Calculations on erbium on the lead site in B1 PbSe with r2SCAN+rVV10 with HSE06 band edges (remark: further charges may be stable; 4f levels left out) yield a donor level (0/+1) above Ev of 0.72 eV and a donor level (0/+1) below Ec of 0.00 eV.
Calculations on the monoclinic K4Ti3S14 (20-1) surface in No. 15 (terminated by half a layer of K2S4, with S, Ti, S, S, S, K, S, Ti, S, K, S, S, S, Ti, S, K2S4 and S beneath) with r2SCAN yield an out-of-plane displacement of outer potassium atoms (positive away from the slab centre) of -0.44 Å.
Calculations on trigonal Tl3Fe2Cl9 in No. 164 with r2SCAN+U+rVV10 yield a calculated min. direct gap of 2.15 eV and a calculated band-gap energy (incl. SOC) of 2.13 eV.
Calculations on the hexagonal Zn2InGaO5 (10-12) surface in No. 194 (terminated by half a layer of O, with O, half a layer of Ga, Zn, half a layer of O and O beneath, from the bulk band edges) with r2SCAN yield an ionization potential of 6.3 eV.
With r2SCAN+U, we obtain for a random solid solution of LuFe0.25Ni0.75O3 in No. 62 a ΔHf of -2.6 eV per atom.
Calculations on the cubic HoCu4In (100) surface in No. 216 (terminated by half a layer of Ho, with 2 Cu beneath) with r2SCAN yield a mean of the two principal surface stresses (tension positive) of 1.2 N/m.
Calculations on the (001) surface of YRhPtSi2 in P4/nmm (ending in Y over Pt) with r2SCAN yield an E_vac − EF of 2.8 eV.
Calculations on the orthorhombic BaLa2S4 (100) surface in No. 62 (Ba-terminated, with S beneath) with r2SCAN+rVV10 yield a mean of the two principal surface stresses (tension positive) of 0.5 N/m.